monoclinic InSbSe$_{2}$ (C2/c)
functional: MACE-MPA-0 (machine-learned potential)
VRH shear modulus G: 15.99 GPa
E$_{VRH}$: 42.99 GPa
Poisson's ratio (Voigt–Reuss–Hill average): 0.344
aggregate compressional wave velocity V$_{P}$: 3.428 km s⁻¹
v$_{t}$ (polycrystal): 1.670 km s⁻¹
elastic Debye temperature θ$_{D}$: 182.7 K

Y2CrTeO8 (Cmmm)
functional: PET-OMat-S (machine-learned potential)
VRH shear modulus G: 61.31 GPa
E$_{VRH}$: 161.6 GPa
Poisson's ratio (Voigt–Reuss–Hill average): 0.318
aggregate compressional wave velocity V$_{P}$: 6.688 km s⁻¹
v$_{t}$ (polycrystal): 3.454 km s⁻¹
elastic Debye temperature θ$_{D}$: 488.7 K

Ca2AlNbO6 (Fm-3m), on the lattice of Sr2AlNbO6
functional: PBEsol
VRH shear modulus G: 94.84 GPa
E$_{VRH}$: 235.7 GPa
elastic tensor component C$_{11}$: 277.4 GPa
elastic tensor component C$_{12}$: 90.56 GPa
elastic tensor component C$_{44}$: 95.80 GPa

rhombohedral ZnPdY$_{2}$O$_{6}$ (R$\bar{3}$)
functional: PBEsol
VRH shear modulus G: 41.77 GPa
E$_{VRH}$: 112.2 GPa
elastic tensor component C$_{11}$: 257.1 GPa
elastic tensor component C$_{12}$: 153.9 GPa
elastic tensor component C$_{13}$: 76.70 GPa

tetragonal Cr$_{8}$Nb (I4/mmm)
functional: PET-OMat-S (machine-learned potential)
VRH shear modulus G: 98.87 GPa
E$_{VRH}$: 255.8 GPa
elastic tensor component C$_{11}$: 380.8 GPa
elastic tensor component C$_{12}$: 116.3 GPa
elastic tensor component C$_{13}$: 118.6 GPa
elastic tensor component C$_{33}$: 388.4 GPa

tetradymite-type Sb$_{2}$SeTe$_{2}$
functional: LDA
VRH shear modulus G: 25.81 GPa
E$_{VRH}$: 64.14 GPa
elastic tensor component C$_{11}$: 91.26 GPa
elastic tensor component C$_{12}$: 23.28 GPa
elastic tensor component C$_{13}$: 27.46 GPa
elastic tensor component C$_{33}$: 48.95 GPa

tetragonal Ga$_{6}$MoNb (P4/mmm)
functional: MACE-MPA-0 (machine-learned potential)
VRH shear modulus G: 70.53 GPa
E$_{VRH}$: 181.1 GPa
elastic tensor component C$_{11}$: 227.0 GPa
elastic tensor component C$_{12}$: 163.4 GPa
elastic tensor component C$_{13}$: 65.39 GPa
elastic tensor component C$_{33}$: 228.6 GPa

C17Fe5PdO16 (P-1)
functional: rVV10
VRH shear modulus G: 4.54 GPa
E$_{VRH}$: 12.04 GPa
Poisson's ratio (Voigt–Reuss–Hill average): 0.327

tetragonal CO$_{2}$ (P4$_{2}$/mnm)
functional: r²SCAN+D3(BJ)
VRH shear modulus G: 4.68 GPa
E$_{VRH}$: 12.02 GPa
elastic tensor component C$_{11}$: 10.70 GPa
elastic tensor component C$_{12}$: 7.87 GPa
elastic tensor component C$_{13}$: 8.26 GPa
expt.: CO2 (solid, Pa-3): Young's modulus = 13.12 GPa (80 K)

VMoCo8 (P4/m)
functional: SevenNet-0 (machine-learned potential)
VRH shear modulus G: 62.77 GPa
E$_{VRH}$: 172.5 GPa
elastic tensor component C$_{11}$: 299.3 GPa
elastic tensor component C$_{12}$: 187.0 GPa
elastic tensor component C$_{13}$: 204.0 GPa
elastic tensor component C$_{33}$: 270.7 GPa

trigonal YLaCN$_{2}$O$_{2}$ (P3m1)
functional: SevenNet-0 (machine-learned potential)
VRH shear modulus G: 25.10 GPa
E$_{VRH}$: 69.92 GPa
elastic tensor component C$_{11}$: 147.8 GPa
elastic tensor component C$_{12}$: 81.41 GPa
elastic tensor component C$_{13}$: 82.41 GPa
elastic tensor component C$_{33}$: 199.2 GPa

orthorhombic AlLa$_{2}$Si$_{2}$ (Immm), lattice fixed to that of Sc$_{2}$AlSi$_{2}$
functional: MACE-MPA-0 (machine-learned potential)
VRH shear modulus G: 77.21 GPa
E$_{VRH}$: 207.4 GPa
Poisson's ratio (Voigt–Reuss–Hill average): 0.343
aggregate compressional wave velocity V$_{P}$: 6.874 km s⁻¹
v$_{t}$ (polycrystal): 3.361 km s⁻¹
elastic Debye temperature θ$_{D}$: 432.6 K

rhombohedral VHfCr$_{2}$N$_{4}$ (R3m)
functional: SevenNet-l3i5 (machine-learned potential)
VRH shear modulus G: 80.09 GPa
E$_{VRH}$: 221.4 GPa
elastic tensor component C$_{11}$: 468.8 GPa
elastic tensor component C$_{12}$: 348.3 GPa
elastic tensor component C$_{13}$: 238.3 GPa
elastic tensor component C$_{33}$: 338.6 GPa

VCrP (P-62m)
functional: MACE-MPA-0 (machine-learned potential)
VRH shear modulus G: 99.94 GPa
E$_{VRH}$: 257.8 GPa
elastic tensor component C$_{11}$: 375.2 GPa
elastic tensor component C$_{12}$: 154.7 GPa
elastic tensor component C$_{13}$: 157.2 GPa
elastic tensor component C$_{33}$: 219.4 GPa

orthorhombic Co$_{10}$TiTa (Pmmm)
functional: SevenNet-0 (machine-learned potential)
VRH shear modulus G: 64.43 GPa
E$_{VRH}$: 172.7 GPa
Poisson's ratio (Voigt–Reuss–Hill average): 0.340
aggregate compressional wave velocity V$_{P}$: 5.192 km s⁻¹
v$_{t}$ (polycrystal): 2.557 km s⁻¹
elastic Debye temperature θ$_{D}$: 378.8 K

orthorhombic LiCo$_{2}$Zr$_{2}$ (Immm)
functional: PET-OMat-S (machine-learned potential)
VRH shear modulus G: 18.17 GPa
E$_{VRH}$: 51.60 GPa
Poisson's ratio (Voigt–Reuss–Hill average): 0.420
aggregate compressional wave velocity V$_{P}$: 4.506 km s⁻¹
v$_{t}$ (polycrystal): 1.673 km s⁻¹
elastic Debye temperature θ$_{D}$: 225.7 K

ScAu2Zn (Fm-3m)
functional: PET-MAD-S 1.6 (machine-learned potential)
VRH shear modulus G: 24.20 GPa
E$_{VRH}$: 67.46 GPa
elastic tensor component C$_{11}$: 121.7 GPa
elastic tensor component C$_{12}$: 98.48 GPa
elastic tensor component C$_{44}$: 39.40 GPa
Poisson's ratio (Voigt–Reuss–Hill average): 0.394

hexagonal Al$_{3}$MnZr$_{3}$Si$_{2}$ (P$\bar{6}$2m)
functional: SevenNet-l3i5 (machine-learned potential)
VRH shear modulus G: 49.24 GPa
E$_{VRH}$: 130.2 GPa
elastic tensor component C$_{11}$: 171.8 GPa
elastic tensor component C$_{12}$: 85.27 GPa
elastic tensor component C$_{13}$: 103.4 GPa
elastic tensor component C$_{33}$: 175.0 GPa

orthorhombic TiMnAgS$_{4}$ (Imma)
functional: MACE-MPA-0 (machine-learned potential)
VRH shear modulus G: 20.31 GPa
E$_{VRH}$: 55.46 GPa
Poisson's ratio (Voigt–Reuss–Hill average): 0.365
aggregate compressional wave velocity V$_{P}$: 4.853 km s⁻¹
v$_{t}$ (polycrystal): 2.237 km s⁻¹
elastic Debye temperature θ$_{D}$: 277.3 K

monoclinic C$_{6}$F$_{4}$BrNO (P2$_{1}$)
functional: r²SCAN+D3(BJ)
VRH shear modulus G: 3.50 GPa
E$_{VRH}$: 9.30 GPa
Poisson's ratio (Voigt–Reuss–Hill average): 0.328

hexagonal Ga$_{2}$NiLu$_{3}$Ge$_{3}$ (P$\bar{6}$2m)
functional: PET-OMat-S (machine-learned potential)
VRH shear modulus G: 46.58 GPa
E$_{VRH}$: 116.2 GPa
elastic tensor component C$_{11}$: 129.9 GPa
elastic tensor component C$_{12}$: 40.37 GPa
elastic tensor component C$_{13}$: 50.01 GPa
elastic tensor component C$_{33}$: 151.2 GPa

trigonal Ge$_{7}$Si$_{2}$C$_{3}$ (P3m1)
functional: PET-OMAD-S (machine-learned potential)
VRH shear modulus G: 45.92 GPa
E$_{VRH}$: 119.5 GPa
elastic tensor component C$_{11}$: 147.2 GPa
elastic tensor component C$_{12}$: 52.71 GPa
elastic tensor component C$_{13}$: 79.80 GPa
elastic tensor component C$_{33}$: 212.4 GPa

tetragonal PbSrTe$_{2}$ (P4/mmm), lattice fixed to that of CaPbTe$_{2}$
functional: r2SCAN
VRH shear modulus G: 25.03 GPa
E$_{VRH}$: 64.61 GPa
elastic tensor component C$_{11}$: 87.16 GPa
elastic tensor component C$_{12}$: 55.96 GPa
elastic tensor component C$_{13}$: 12.79 GPa

trigonal Sn$_{3}$P$_{2}$Se$_{6}$ (P$\bar{3}$)
functional: PET-MAD-S 1.6 (machine-learned potential)
VRH shear modulus G: 13.40 GPa
E$_{VRH}$: 35.59 GPa
elastic tensor component C$_{11}$: 54.10 GPa
elastic tensor component C$_{12}$: 34.42 GPa
elastic tensor component C$_{13}$: 20.39 GPa
elastic tensor component C$_{33}$: 53.59 GPa